formula  space group  case  functional  remark  result
vitreous Al2SiO5  -  one triplet O2 molecule, at one cell's bottleneck, in a ring of 3 Al, 3 Si and 6 O atoms, centred 1.58 Å from the nearest atom of the undisturbed glass, closest contact O to O 2.38 Å  transition-state theory on r2SCAN+rVV10  not checked against measurements; a learned potential made the glass; bonds of the glass change; the search can miss sites where the gas takes an electron or reacts; uncertain by an order of magnitude or more; a real film may be far more permeable  log₁₀[P/(mol m⁻¹ s⁻¹ Pa⁻¹)] (that cell, dilute gas, 25 °C) -46.9; log₁₀[P/(mol m⁻¹ s⁻¹ Pa⁻¹)] (that cell, dilute gas, 200 °C) -35.4; log₁₀[P/(mol m⁻¹ s⁻¹ Pa⁻¹)] (that cell, dilute gas, 400 °C) -29.5; log₁₀[P/(mol m⁻¹ s⁻¹ Pa⁻¹)] (that cell, dilute gas, 900 °C) -23.5
amorphous indium gallium zinc oxide with an atomic ratio of In:Ga:Zn = 3:1:1  -  O atom (bonded to 2 In and 1 Ga; to 2 In, 1 Ga and 1 Zn without the defect; 2.94 Å from the defect) at an O vacancy holding one H (charge +1; as H on metal; the missing O was bonded to 3 In; nearest metals In at 2.0 Å, In at 2.1 Å, In at 2.2 Å, In at 3.2 Å and Ga at 3.6 Å)  HSE06 on r2SCAN geometries  such values missed their lab check; a learned potential made the glass  ¹⁷O quadrupole coupling C_Q (eQV_zz/h) 3.94 MHz
hydrogenated amorphous silicon carbonitride (SiCN:H) with 39% H (modelled as Si36N22C28H54)  -  reaction Si-N + H2S → Si-SH + H-N of one molecule with one Si-N bond, at one 1.71 Å bond picked for a low transition state, with the attacked Si bonded to 4 N, and the leaving N to 1 H and 2 Si at angles of 112° and 127° to the bond  rev-vdW-DF2 on r2SCAN+rVV10 geometries  the same calculation in r2SCAN+rVV10 missed its lab check on reaction energies; the glass is a bond-switching model; the attacked bond doesn't fully break; the product is barely a minimum  E(product) − E(empty glass) − E(free molecule) 0.17 eV
clean Ge(001)-(2×1) apart from the reaction site  -  reaction PH2* → PH* + H* (decomposition of an adsorbed fragment; the group's H moves to a surface Ge atom that is two bonds from its site, and its P atom bonds to a surface Ge atom that is two bonds from its site) at the two atoms of one dimer (Ge-PH2 and Ge-H), 2.56 nm² cell  r2SCAN+rVV10  this method missed its lab check on barriers; a bare dimer is flat rather than buckled in some state; a spin crossing wasn't calculated  activation energy barrier (Ea) 1.21 eV; activation energy of the reverse reaction 0.78 eV
c-Si (Fd-3m) at a substitutional Bi doping level of 9.2×10²⁰ cm⁻³ (atomic fraction 1.85%)  -  periodic array of neutral dopants, at the undoped r2SCAN lattice, no spin-orbit coupling  r2SCAN  the same calculation in HSE06 missed its lab check  calculated host band gap change from the same number of free electrons alone (jellium countercharge, no dopant atoms) -0.010 eV; optical effective mass of the undoped host with the same number of electrons added in a jellium background 0.363 m0; unscreened plasma frequency of the undoped host with the same number of electrons in a jellium background 1.87 eV
gas-phase dissociative ionization e⁻ + BMeF → BF + CH3⁺ + 2 e⁻  -  -  PBE0-D3(BJ)//ωB97X-D3(BJ)  not checked against measurements  thermochemical reaction threshold ΔE(0 K) 12.39 eV
gas-phase reaction Mo(OEt)6 + NH3 → Mo(NH2)(OEt)5 + EtOH  -  -  r2SCAN-D4//PBE0-D3(BJ)  not checked against measurements  reaction enthalpy at 298 K 53.1 kJ/mol
ordered Ge0.25Si0.75  P-4m2  tantalum interstitial (Ta_i), an ordered alloy  HSE06  -  shortest Ta–Si bond length, q = +2 2.49 Å; shortest Ta–Si bond length, q = +1 2.45 Å; shortest Ta–Si bond length, q = 0 2.44 Å
non-crystalline Si3N4 with 4.3 surface NH2 and 4.3 surface NH per square nanometer  -  reaction C3H7Cl2Si* + H2 → C3H8Cl2Si + H* at a full inhibitor layer of trichloro(propyl)silane (bound by Si(nPr)Cl3 + H* → SiC3H7Cl2* + HCl; 2.6 per nm²), 1.16 nm² cell  r2SCAN+rVV10  this method missed its lab check on layers' densities and losses; a higher saddle may lie on the way; its edge-sharing tetrahedra may be unusually reactive; one patch of a glass that a learned potential made; the slab has a lower form  activation barrier from the adsorbed state 2.02 eV; saddle-point energy relative to the isolated reactants 1.96 eV
reaction Ti(N(CH3)2)Cl* → TiCl* + N(CH3)2* on Al-terminated Al3Ti(110)  -  -  optB88-vdW//rev-vdW-DF2  this method puts whole depositions too far uphill; the program warned about an electronic state  ΔrE for separately adsorbed species 0.43 eV
gas-phase ion-pair formation e⁻ + Te(iPr)F → Te(iPr)⁺ + F⁻ + e⁻  -  -  B2GP-PLYP-D3(BJ)//ωB97X-D3(BJ)  not checked against measurements  thermochemical reaction threshold ΔE(0 K) 8.21 eV
ScAl7N8  Cm  B on N's site, an ordered alloy, on the 2a site with 4 Al neighbours at a mean 1.94 Å, with the pure elements as reservoirs  rev-vdW-DF2 with HSE06 band edges  not checked against measurements  formation energy with the Fermi level at midgap 6.54 eV; lowest-formation-energy charge state at midgap -1 e
wurtzite Al0.67Sc0.33N with Zn on 18.8% of the cation sites and compensating vacancies on 6.25% of the N sites  -  stress-free, one quasi-random Al23Sc16Zn9N45 cell  r2SCAN+rVV10  -  average effective coordination number of N 3.8; mean N bond length 1.957 Å
amorphous In-Ga-Zn oxide (In:Ga:Zn = 3:1:2)  -  O atom (bonded to 1 In and 2 Zn; to 1 In and 3 Zn without the defect; 1.45 Å from the defect) at interstitial H (charge +1; as a hydroxyl; nearest metals Zn at 2.3 Å, Zn at 2.4 Å, In at 2.6 Å, In at 2.6 Å and In at 2.8 Å)  r2SCAN  not checked against measurements; a learned potential made the glass; without the cell's charged background, about 0.2 eV higher per unit of positive charge; with the core hole its sign may differ  initial-state O 1s core-level shift (CLS) from the mean O binding energy in the defect-free film -0.01 eV; defect-induced initial-state shift in the O 1s binding energy of the same atom -0.28 eV
amorphous SiO2 with 4.1 OH per nm²  -  reaction OH* + FC6H4NH2 → C6H5FN* + H2O, 1.45 nm² cell, gas at 10 Pa  transition-state theory on HSE06-D3(BJ)//r2SCAN+rVV10  r2SCAN+rVV10 missed its lab check on sticking probabilities; one patch of a glass that a learned potential made; the slab has a lower form  Arrhenius activation energy Ea with the adsorbed state as initial state, T = 250 °C 1.58 eV; common logarithm of the forward reaction rate coefficient (per second, from the adsorbed state) at 250 °C -2.6; base-10 logarithm of the reverse rate coefficient in s⁻¹ at 250 °C 3.2; decadic logarithm of the reaction probability per incident molecule at 250 °C -10.1
bare Cu(111) versus methylated amorphous SiO2 (a model of SiOCH), with 2.8 Si-CH3 and 1.4 OH per nm²  -  initial uptake of Si2Cl6 after the inhibitor (dimethylamino)trimethylsilane (100 Pa; a full layer wherever it stays), precursor at 10 Pa  transition-state theory on optB88-vdW//r2SCAN+rVV10 (no better than guessing on published processes)  r2SCAN+rVV10 missed its lab check on sticking probabilities; first steps on ideal surfaces, not a film's selectivity; one patch of a glass that a learned potential made; the slab may have a lower form; this approach missed its lab check on selectivity; uptake on Cu(111) may be too low; uptake on SiOCH may be too low  base-10 logarithm of the uptake rate on Cu(111) relative to SiOCH at 250 °C 6.3; base-10 logarithm of the uptake rate on Cu(111) relative to SiOCH at 400 °C 5.0